Calculated properties

1. rutile SnO2 in P42/mnm, Si on Sn's site: DD-RSH-CAM emission width at 300 K (electron capture at charge +1) 0.75 eV